1. wurtzite gallium mononitride (P6_3mc), In–Cd defect pair (In_Ga–Cd_Ga), charge +1, spin 1, about C1 symmetry, nucleus: N with 3 Ga at 1.94 to 1.96 Å and 1 Cd at 2.19 Å, with the most spin: DD-PBE0 on HSE06 geometries isotropic ¹⁴N hyperfine coupling a 6.47 MHz, axial ¹⁴N hyperfine coupling b (A∥ = a + 2b) 8.82 MHz, quadrupole coupling eQVzz/h of ¹⁴N 2.17 MHz, net spin on the atom (in its Voronoi cell) 0.390 electrons
2. 2H-aluminium nitride, Ti–Hf defect pair (Ti_Al–Hf_Al), charge 0, spin 1, about C1 symmetry, nucleus: N with 3 Al at 1.88 to 1.90 Å and 1 Hf at 2.09 Å, 4.8 Å from the atom with the most spin: HSE isotropic ¹⁴N hyperfine coupling a 3.08 MHz, axial ¹⁴N hyperfine coupling b (A∥ = a + 2b) 0.60 MHz, quadrupole coupling eQVzz/h of ¹⁴N -0.82 MHz, field-gradient asymmetry η 0.07, net spin on the atom (in its Voronoi cell) 0.027 electrons, net s spin on the atom (in its PAW sphere) 0.002 electrons